First-principles data

Within r2SCAN-D4//ωB97X-D3(BJ), the isolated-molecule reaction WOCl<sub>4</sub>(thf) + e⁻ → [WCl<sub>4</sub>(thf)]⁺ + O + 2 e⁻ (thf: tetrahydrofuran) (remark: not checked against measurements) is found to have a reaction threshold energy from thermochemistry at 0 K of 13.27 eV.